Simulation summary

HfCl4 on 1L h-BN, free-standing, non-dissociative adsorption, θ = 0.74 nm⁻²; r2SCAN+rVV10 (remark: not checked against measurements); adsorption energy (negative if bound): -0.41 eV
amorphous indium gallium zinc oxide (In:Ga:Zn = 5:1:3 in atomic ratio) with interstitial hydrogen, model 6 (168 atoms/cell), Fermi level at E_C, reservoir ½H2; DFT-r2SCAN (remark: a learned potential made the glass; the activation energy is too high, to judge by measurements); lowest formation energy plus long-range migration barrier (charge +1): -0.14 eV
RuAl (Pm-3m), random distribution of interstitial oxygen, 6.1 defects per 100 lattice sites; r2SCAN on PBEsol geometries; rough share of the projected density of states at the Fermi level (on Ru): 99 %; rough share of the projected density of states at the Fermi level (on Al): 0.0 %; rough share of the projected density of states at the Fermi level (on O): 1 %
Ni2Si (Pnma), unsupported (001) film with a thickness of 0.7 nm, made, 12 atomic planes, Ni termination top and bottom, bulk-truncated d_12(Ni–Si) = 0.64 Å, 300 K, I ∥ [010]; PBEsol on rescaled r2SCAN geometries (remark: not checked against measurements); ballistic conductance per width (Fermi level shifted by -0.2 eV): 5.91 G₀/nm; ballistic conductance per width (Fermi level shifted by -0.1 eV): 5.68 G₀/nm; ballistic conductance per width (Fermi level shifted by +0.1 eV): 6.24 G₀/nm; ballistic conductance per width (Fermi level shifted by +0.2 eV): 7.27 G₀/nm